DFT results

LDA on r²SCAN+rVV10 geometries gives substitutional Al_Hf defect at the (100) 180° domain wall of Pca2_1 Hf0.5Zr0.5O2 (tetragonal pattern preserved, polar layers aligned, layered cation ordering alternating along c, charge state -1, defect at (0, 0, 0) in the nonpolar parent cell, one defect per 51 Å² of wall area, wall motion with O remaining inside its cation tetrahedron) (remark: not checked against measurements; the fixed cell favours places midway through a step; depends on the cell's width; uncorrected for its images' field, which can attract the wall) an Eb (wall step through the defect, easier direction) of 0.097 eV, an activation energy of the single wall step that crosses the defect, taken in the harder direction of 0.099 eV, an overall migration barrier of the domain wall past the defect in the easier direction of 0.304 eV and an overall energy barrier for the domain wall to pass the defect, harder direction of 0.327 eV.

r²SCAN+rVV10 gives substitutional Ge_Zr defect at the (010) 180° domain wall of Pca2_1 ZrO2 (tetragonal mode preserved across the wall, polar layers in registry, charge state 0, defect at (0, 0, 0) in the nonpolar parent cell, one defect per 54 Å² of wall, wall motion with O remaining inside its cation tetrahedron) (remark: not checked against measurements; the wall slides freely from some places) an Eb (wall step through the defect, easier direction) of 0.037 eV, an activation energy of the single wall step that crosses the defect, taken in the harder direction of 0.278 eV, an overall migration barrier of the domain wall past the defect in the easier direction of 0.781 eV and an overall energy barrier for the domain wall to pass the defect, harder direction of 0.781 eV.

LDA on r²SCAN+rVV10 geometries gives lanthanum replacing hafnium paired with a vacancy of oxygen at the 180-degree domain wall on (100) in polar orthorhombic (Pca21) HfO2 (wall without tetragonal-mode reversal or polar-layer shift, moving with O kept inside its metal tetrahedron, one q = +1 complex per 51 Å² of wall, located at (0.5, 0, 0.5) and (0.25, -0.25, 0.25) in the non-polar parent cell, 3-fold O site) (remark: not checked against measurements; the defect changes its form as the wall passes; a layer can be half reversed, so the wall's places are only nominal; the wall slides freely from some places; the fixed cell favours places midway through a step; depends on the cell's width; uncorrected for its images' field, which can attract the wall) an Eb (wall step through the defect, easier direction) of 0.178 eV, an activation energy of the single wall step that crosses the defect, taken in the harder direction of 0.485 eV, an overall migration barrier of the domain wall past the defect in the easier direction of 0.698 eV and an overall energy barrier for the domain wall to pass the defect, harder direction of 1.526 eV.

LDA on r²SCAN+rVV10 geometries predicts that Si in place of Al at the 180° domain wall on (21-30) in wurtzite AlN (an IDB* with a kink every 2½ cells, whose step moves those kinks, charge +1, one defect per 123 Å² of wall) (remark: not checked against measurements; uncorrected for its images' field, which can attract the wall) has an Eb (wall step through the defect, easier direction) of 1.604 eV, an activation energy of the single wall step that crosses the defect, taken in the harder direction of 1.605 eV, an overall migration barrier of the domain wall past the defect in the easier direction of 1.613 eV and an overall energy barrier for the domain wall to pass the defect, harder direction of 1.677 eV.